Simulation summary

W2IrNi (space group Pmmm) was studied in PBE, where its formation enthalpy equals -0.1 eV per atom.

Within PBE, SiTeO$_4$ (space group Cmmm) (remark: doubtful: it includes the strain energy of another functional's geometry) is found to have a formation enthalpy of -1.4 eV per atom.

Within LDA, ordered PbSe$_{0.25}$Te$_{0.75}$ (space group P4/mmm) (remark: doubtful: it includes the strain energy of another functional's geometry) is found to have a formation enthalpy of -0.4 eV per atom.

In2S2Te (space group I4/mmm) was studied in LAK (remark: doubtful: it includes the strain energy of another functional's geometry), where its formation enthalpy equals -0.1 eV per atom.

Within PBE+U, PbNi$_4$O$_8$ (space group R$\bar{3}$m) is found to have a formation enthalpy of -0.9 eV per atom.

AlCoDy$_3$S$_7$ (space group P6$_3$) was studied in PBE, where its formation enthalpy equals -1.8 eV per atom.

ZnLa$_4$CaSe$_8$ (space group I$\bar{4}$) was studied in PET-OMat-S (machine-learned potential), where its formation enthalpy equals -1.7 eV per atom.

ordered Ta$_{0.5}$Nb$_{0.5}$C (space group Pmm2) was studied in LDA, where its formation enthalpy equals -0.3 eV per atom.

ZnNiLa (space group P$\bar{6}$2m) was studied in PET-OMat-S (machine-learned potential), where its formation enthalpy equals -0.4 eV per atom.

NiKS$_6$I (space group P312) was studied in MACE-MPA-0 (machine-learned potential) (remark: doubtful: it relaxed to a cell whose proportions differ from the given one's by over 8%), where its formation enthalpy equals 0.0 eV per atom.

Lu$_2$Sc$_6$CN (space group Fm$\bar{3}$m) was studied in PBE, where its formation enthalpy equals -0.3 eV per atom.

Within vdW-DF, Al$_5$CuNi$_4$ (space group P4/m) is found to have a formation enthalpy of -0.6 eV per atom.